Simulation summary

cubic Ti-W-Fe compound TiWFe₄ (F-43m) was studied in r2SCAN, where its Ti 3d projected DOS at the Fermi level (states/eV per Ti atom) equals 1.35, its W 5d projected DOS at the Fermi level (states/eV per W atom) equals 2.13 and its Fe 3d projected DOS at the Fermi level (states/eV per Fe atom) equals 0.66.